DFT results

RhNiBaP2 (I-4m2) / DFT-HSE06 / bulk modulus: 74 GPa
B3 magnesium telluride / DFT-r2SCAN / lattice constant a: 6.465 Å / density: 3.733 g/cm³ / mean distance to the nearest neighbour: 2.800 Å / shortest distance from Mg to its first shell of neighbours: 2.800 Å / longest distance from Mg to its first shell of neighbours: 2.800 Å [lab value: a = 6.42 Å (zincblende); MgTe (wurtzite, P63mc): density 3.85 g/cm³]
HgCd4SSe4 (R3m), (0001) biaxial strain, ε = +1.6% / DFT-HSE06 / volume: 28.9 Å³ per atom
Ba2LaTaO6 (C2/m) / DFT-PBEsol / lowest optical phonon at the zone centre (negative if imaginary): 65.47 cm⁻¹
Au8Pt2NbTa (C2/m), with the lattice vectors of TaNbPt2Pd8 / r²SCAN+SOC / density of states within about 0.4 eV of the Fermi level: 0.595 states/eV per atom
GaZn2La3 (Cmmm) / PET-OMat-S (machine-learned potential) / formation energy: -0.40 eV per atom
AlWTa2 (P4/mmm) / PET-OMAD-S (machine-learned potential) / bulk modulus: 195 GPa
In3GaSeS3 (Pm) / HISS+SOC / calculated band gap: 2.96 eV